Simulation summary

compound, symmetry, method, average imaginary part of the interband relative permittivity (800–2500 nm)
Y4CuAg2Al, R-3m, r2SCAN, 25